DFT results

In the lab, bulk PbS (NaCl type, Fm-3m) shows a band gap of 0.42 eV (300 K, direct).
Q: What does AM05 give for the (001) face of galena (lead sulphide) (d$_{slab}$ = 15.0 Å)?
A: The theoretical band gap is 0.74 eV.